| formula | system | functional | remark | ΔE of dissociation at 0 K [eV] |
|---|---|---|---|---|
| unimolecular decomposition of the isolated WOF4(AsH3) cation to WOF4 + AsH3⁺ | - | ωB97M-V//ωB97X-D3(BJ) | not checked against measurements | 0.37 |
| gas-phase dissociation Mo(iPrCp)H2⁺ (rearranged) → MoH2 + iPrCp⁺ (rearranged) | - | ωB97M-V//ωB97X-D3(BJ) | not checked against measurements | 4.23 |
| gas-phase dissociation Mo(O2CH)3⁺ → Mo(O2CH)2 + O2CH⁺ (rearranged) | - | ωB97M-V//ωB97X-D3(BJ) | not checked against measurements | 3.56 |
| the gas-phase dissociation MoF3Cl3⁻ → MoF2Cl3⁻ + F | - | ωB97M-V//ωB97X-D3(BJ) | not checked against measurements; unsure, as CCSD(T) disagrees | 3.66 |
| the gas-phase dissociation W(PF3)⁺ → W + PF3⁺ | - | ωB97M-V//ωB97X-D3(BJ) | not checked against measurements; includes a large, rough spin-orbit shift; a ground state's spin is unsure | 5.49 |
| SiH(CF3)⁺(g) → Si(CF3)⁺(g, rearranged) + H(g) | - | ωB97M-V//ωB97X-D3(BJ) | not checked against measurements | 0.15 |
| gas-phase dissociation MoCp(CO)⁺ → Mo(CO)⁺ + Cp | - | ωB97M-V//ωB97X-D3(BJ) | not checked against measurements | 3.91 |
| the gas-phase dissociation CF3OO⁺ (in loosely held pieces) → CF3O⁺ (much stretched) + O | parent molecule: trifluoromethylperoxyl radical | ωB97M-V//ωB97X-D3(BJ) | not checked against measurements; DFT may falsely share the charge between the ion's pieces | 5.01 |
| gas-phase dissociation SiMe2(iBu)⁺ → SiMe(iBu)⁺ + CH3 | - | ωB97M-V//ωB97X-D3(BJ) | not checked against measurements | 4.21 |
| gas-phase dissociation Mo(CF3)Cl5⁺ (rearranged) → MoCl5 + CF3⁺ | - | ωB97M-V//ωB97X-D3(BJ) | not checked against measurements | 2.27 |
| gas-phase dissociation FeCpCl⁺ → FeCl + Cp⁺ | - | ωB97M-V//ωB97X-D3(BJ) | not checked against measurements; a ground state's spin is unsure; spin-contaminated | 3.80 |
| gas-phase reaction SbO2⁻ → SbO⁻ + O | - | ωB97M-V//ωB97X-D3(BJ) | not checked against measurements | 4.96 |
| Cl⁺ elimination from WF4Cl⁺ in vacuum to yield WF4 | - | ωB97M-V//ωB97X-D3(BJ) | not checked against measurements | 7.16 |
| gas-phase dissociation WCp(CO)⁺ → WCp + CO⁺ | - | ωB97M-V//ωB97X-D3(BJ) | not checked against measurements; a ground state's spin is unsure; a structure keeps a stray imaginary mode | 10.04 |
| gas-phase reaction SiClBrI⁻ → SiBrI⁻ + Cl | - | ωB97M-V//ωB97X-D3(BJ) | not checked against measurements | 4.50 |
| gas-phase dissociation n-Si4H10⁺ → Si2H5⁺ + Si2H5 | parent molecule: tetrasilane | ωB97M-V//ωB97X-D3(BJ) | not checked against measurements | 1.94 |